Simulation summary

r²SCAN predicts that a (110)-oriented film of TaNbCrRu (about 11 Å thick, with V for the outermost Cr) has a density of states N(E) averaged over approximately E_F ± 0.2 eV of 0.678 states/eV per atom, a near-E_F spin polarization of -3.00 % and a maximum local spin moment of 1.685 Bohr magnetons.

LDA gives MgCd₄Se₅ (100) (I4̄, tetragonal) (9.6 Å film) (remark: doubtful: it includes the strain energy of another functional's geometry) a surface formation energy of 0.81 J/m^2.

rVV10 predicts that substitutional Sb on the Te site in VTeSe₄ (C2/m, monoclinic) (1 in 6) has a density of states N(E) averaged over approximately E_F ± 0.4 eV of 0.526 states/eV per atom, a near-E_F spin polarization of 59.30 %, a net spin magnetic moment per cell of 6.217 Bohr magnetons and a maximum local spin moment of 1.296 Bohr magnetons.

rVV10 gives Ca₃Mn₆S₂I₁₆ (C2/m, monoclinic) (close pair) a calculated E_gap (HOMO-LUMO) of 0.348 eV.